Calculated properties

1. CuAu-ordered GaAlN2 (space group P-4m2), +3% biaxial strain in the (110) plane, other dimensions held: DFT-PBEsol ε(0) 10.2
2. B2 MgAg (space group Pm-3m, no. 221): DFT-PBE formation enthalpy -0.26 eV/atom; vs measured: formation enthalpy -37 kJ/mol
3. monoclinic SnGe3Si2N8 (space group Pm, no. 6), +2.4% uniaxial strain along [100]: mBJ electron band mass 0.37 m₀
4. hexagonal Fe2AsCl (space group P-6m2, no. 187): DFT-PBEsol mean atomic volume 15.4 Å³ per atom
5. trigonal Mg2Sb2O5 (space group P-3m1, no. 164): rev-vdW-DF2 electron band mass 0.38 m₀
6. trigonal In2Ga2SSe3 (space group P3m1, no. 156), +4.5% biaxial strain in the (0001) plane, other dimensions held: PET-OMat-S+D3(BJ) (machine-learned potential) (remark: without LO-TO splitting) highest Γ-point phonon frequency 259 1/cm
7. trigonal Bi8Se3Te (space group P3m1, no. 156): PBE+D3(BJ) DOS within ~0.4 eV of E_F 0.475 states/eV per atom
8. α-cesium lead bromide: DFT-PBEsol cell parameter a 5.866 Å, D_calc 4.770 g/cm³, mean nearest-neighbour (NN) spacing 3.176 Å, shortest Pb–X distance (X any atom) 2.933 Å; vs measured: a = 5.874 Å (cubic perovskite); CsPbBr3 (orthorhombic, Pnma): density 4.87 g/cm³ (300 K)
9. rhombohedral Pb2SnTiO6 (space group R3m, no. 160), +0.8% uniaxial strain along [0001]: DFT-PBE (remark: doubtful) electron band mass 1.03 m₀
10. trigonal lithium thiogallate (space group P-3m1, no. 164), +1.5% biaxial strain in the (0001) plane: DFT-PBEsol lowest optical phonon frequency at Γ (imaginary shown as negative) 141.3 1/cm, direction-averaged optical dielectric constant 7.499, long-wavelength index of refraction (isotropic average) 2.738, n_e − n_o -0.268
11. SnPt2S3Se3 (space group P3m1), +1.5% uniaxial strain along [11-20], other dimensions held: r²SCAN+D3(BJ) mean nearest-neighbour (NN) spacing 2.509 Å, d_min(Sn–first shell) 2.665 Å, maximum distance from Sn to its first-shell neighbors 2.683 Å
12. orthorhombic HgCuO (space group Cmme, no. 67): DFT-PBEsol formation enthalpy -0.18 eV/atom